Calculations on V on Hf's site in Ca2HfZrO6 in P21/c (in the growth that favours it most) with r²SCAN with HSE06 band edges yield a formation energy with Fermi level in mid gap of 0.60 eV.

With r²SCAN with HSE06 band edges, we obtain for a Nb substitutional on Zr (Nb_{Zr}) in HfZr3O8 in I-42m, No. 121 (4d (0, 0.5, 0.25), growth limit minimizing the defect's ΔH_f) a formation energy with Fermi level in mid gap of -0.86 eV.